We ran r2SCAN on the tantalum niobium carbide TaNbC₂ (space group R-3m, No. 166) and found that its electronic DOS in a window of about ±0.2 eV centered on the Fermi energy is 0.331 states/eV per atom and its Fermi-surface average of v_F is 7.668 10⁵ m/s. When VWCN (space group R3m, No. 160) (+1% uniaxial strain along [0001]) is calculated with r2SCAN, the electronic DOS in a window of about ±0.2 eV centered on the Fermi energy is 0.417 states/eV per atom, the Fermi-surface average of v_F is 4.708 10⁵ m/s, the energy difference ΔE with respect to the unstrained lattice is 1.048 meV atom⁻¹ and the uniaxial stress (+ tensile, − compressive) is 3.566 GPa. We ran PBEsol on BaCaV2O6 (space group P4/mmm) (on the lattice of SrCaV2O6) and found that its electronic DOS in a window of about ±0.2 eV centered on the Fermi energy is 0.308 states/eV per atom and its near-E_F spin polarization is 7.61 %. We ran LDA on BaNiSTe (space group Pmm2, No. 25) (at 4 GPa) (remark: doubtful: the average over energy may be far from the value at the Fermi level itself, and can even change the other way) and found that its electronic DOS in a window of about ±0.2 eV centered on the Fermi energy is 0.572 states/eV per atom. When the Au-Ag-Ga compound AuAgGa₂ (space group Fm-3m, No. 225) (at 6 GPa) is calculated with r²SCAN+D3(BJ), the electronic DOS in a window of about ±0.2 eV centered on the Fermi energy is 0.352 states/eV per atom and the Fermi-surface average of v_F is 11.60 10⁵ m/s. We ran r2SCAN on Nb₂CSb (space group P6₃/mmc, No. 194) (on the lattice of Nb2CAs) and found that its electronic DOS in a window of about ±0.2 eV centered on the Fermi energy is 0.340 states/eV per atom. When the Mg-In compound Mg₅In (space group P-62m, No. 189) (+1.5% uniaxial strain along [0001], other dimensions held) is calculated with SCAN (remark: doubtful), the electronic DOS in a window of about ±0.2 eV centered on the Fermi energy is 0.454 states/eV per atom. We ran AM05 on the zirconium cobalt boride ZrCo₃B₂ (space group P6/mmm, No. 191) and found that its electronic DOS in a window of about ±0.2 eV centered on the Fermi energy is 0.501 states/eV per atom.